| Crystal | Space group | System | Functional | Remark | Result |
|---|---|---|---|---|---|
| zinc-blende GaAs | F-43m | Gd on Ga's site, neutral | HSE06 hybrid DFT | from a small supercell, whose images affect the defect strongly | direction-independent on-site spring constant k of gadolinium 10.6 eV/Å² |
| α-Al2O3 | R-3c | Gd on Al's site, neutral | HSE06 hybrid DFT | - | on-site IFC of Gd (softest axis) 16.2 eV/Å²; Gd self-force constant in the principal direction of intermediate stiffness 34.8 eV/Å²; maximum principal value of the onsite force-constant tensor Φ$_{ii}$ of the gadolinium atom 34.8 eV/Å² |